compound  symmetry  case  theory  remark  result  expt.
(010) orthorhombic InGa2P2As surface  Imm2, no. 44  4.0 Å thick  DFT (PBEsol)  -  avg. NN distance r_NN 2.350 Å; film thickness measured between the outermost atomic centers 4.887 Å; smallest interatomic separation 2.276 Å  -
(100) tetragonal RuAl2 surface  I4/mmm, no. 139  6.2 Å thick  RPBE  -  work function φ 3.9 eV  -
monoclinic ordered Cd0.75Zn0.25O  C2/m, no. 12  -  DFT (PBE)  -  cell volume per atom 13 Å³/atom  -
(101) C16 Zr2Ni surface  -  8.0 Å thick  r2SCAN meta-GGA  -  surface formation energy 1.9 J/m²  -
rhombohedral molybdenum disulfide  -  isolated sheet, 3-layer  PBE+D3(BJ)  -  energy of cleavage 0.6 J/m²  -
hexagonal Zr3CuPd3Si2  P-62m, no. 189  -  SevenNet-l3i5 (machine-learned potential)  -  single-crystal elastic constant C44 59.42 GPa; highest Gamma-point phonon wavenumber of the calculated cell 322.7 cm-1; mixing energy relative to Zr3Cu4Si2 and Zr3Pd4Si2 in the P31m structure -50.42 meV atom⁻¹  -
orthorhombic TiMo2TaS8  Pmm2, no. 25  P substitutional on S (P_S) (next to 1 Mo and 2 Ti), substituted fraction x = 1/32  r²SCAN+D3(BJ)-ATM  doubtful: it includes the strain energy of another functional's geometry  ΔE_sub 1.5 eV  -
Sc2AlN3  Immm  under -1.5% of biaxial strain in the (001) plane ({110} on the underlying cubic axes)  LDA (VWN)  -  calculated largest energy gap near the Fermi level 0.251 eV; calculated HOMO-LUMO gap 0.251 eV  -
B11 TiAg  P4/nmm, no. 129  In substitutional on Ag (In_Ag), 25% In-doped  r2SCAN meta-GGA  -  a-axis length 2.952 Å; lattice constant c 8.107 Å; ⟨d_NN⟩ (dopant site, 12-fold coordination) 2.964 Å; atomic volume change ΔΩ/Ω_0 3.076 %  -
MgSn2GeO4  Pm  -  r²SCAN+rVV10  -  orientationally averaged effective hole mass (harmonic average) 0.865 m₀  -
(11-20) trigonal MgZnSSe surface  P3m1, no. 156  4.0 Å thick  PET-MAD-S 1.6 (machine-learned potential)  -  surface formation energy 0.4 J/m²  -
Cs3VCr2F12  Amm2  -  PET-OMat-S (machine-learned potential)  -  S-wave velocity of the polycrystalline material 2.027 km/s; Debye characteristic temperature from elastic data 253.1 K  -
orthorhombic ordered Hf0.25Ti0.75N  Cmmm, no. 65  Pb substitutional on Ti (Pb_Ti) (site 2 of 2), 8.33% Pb-doped  r2SCAN meta-GGA  -  near-Fermi-level density of states (DOS, window half-width ≈ 0.4 eV) 0.411 states/eV per atom  -
VTeSe  -  Ta substitutional on vanadium (Ta_V) in a sheet, 25% Ta-doped  DFT-LDA  doubtful  work function φ 5.1 eV  -
(001) orthorhombic strontium iodide surface  Pnma, no. 62  12.8 Å thick  PBE0@PBE  -  E_vac − E_VBM 7.9 eV  -
(111) molybdenum surface  -  6.4 Å thick  spline MEAM (force field)  -  surface formation energy 3.2 J/m²  Mo (bcc, Im-3m): mean surface energy 2.2 J/m²